Simulation summary

* RhPt2Ni (P3m1): PBEsol (remark: doubtful: it includes the strain energy of another functional's geometry) formation energy 0.07 eV per atom
* Rb2RuF6 (P-3m1): PBE formation energy -2.34 eV per atom
* Ba2TiSnO6 (Pmm2): revTPSS (remark: doubtful: it includes the strain energy of another functional's geometry) formation energy -2.72 eV per atom
* Te3MoO12 (P4/m): r2SCAN (remark: doubtful: it includes the strain energy of another functional's geometry) formation energy -1.12 eV per atom